| crystal | space group | case | theory | remark | substitution energy [eV] |
|---|---|---|---|---|---|
| monoclinic ordered KTe₀.₅S₁.₅ | P2₁/c | Sb dopant on a Te site (SbTe), sublattice concentration 1/4 | LAK | doubtful: it includes the strain energy of another functional's geometry | 0.03 |
| rhombohedral barium bismuthate | - | As dopant on an O site (AsO), sublattice concentration 1/18 | GGA-PBEsol | doubtful: the cells may differ in a second way, such as a distortion that only some of them made, so their differences needn't come from the stated change | 1.73 |
| SnGe3 | I-42d | Sb substituting for Sn, 1 in 8 | HSE06 hybrid DFT | - | 0.70 |
| rhombohedral Sr₃InRhO₆ | R3̄c | Sn dopant on a Rh site (SnRh), sublattice concentration 1/4 | GGA-PBEsol | - | -0.13 |
| Y3Ag3Si2Ge | P31m | Sb substituting for Si, 1 in 6 | rSCAN | doubtful: it includes the strain energy of another functional's geometry | -0.22 |
| orthorhombic La₂Cu₂O₅ | Pbam | Na dopant on a La site (NaLa), sublattice concentration 1/8 | GGA-PBEsol | doubtful | 4.92 |
| B11 TiAu | P4/nmm | Zn dopant on an Au site (ZnAu), sublattice concentration 1/16 | GGA-PBEsol | - | 0.48 |
| tetragonal Ba₃AlO₅ | I4/mcm | Pb dopant on an Al site (PbAl), sublattice concentration 1/8 | optB86b-vdW | doubtful: it includes the strain energy of another functional's geometry | 5.52 |